First-principles data

Cd₄Pd₂GaAl (P-6m2, No. 187), under biaxial strain of -2.4% in the (0001) plane / r2SCAN / mean atomic volume: 18 Å^3/atom
RbBaHgBi (F-43m, No. 216) / TM / mean atomic volume: 37 Å^3/atom
Sr₂AgMg (P2₁/m, No. 11) / r2SCAN / average distance from the Mg site to its 2 nearest neighbors: 2.824 Å
Na2Te5 (C2/m) / HSE06 / ρ_calc: 4.771 g/cm^3 / average nearest-neighbor distance: 2.952 Å / lattice parameter along the a axis: 10.03 Å / lattice constant b: 8.789 Å / lattice parameter c: 5.829 Å / angle between the a and c axes of the conventional cell: 112.1 deg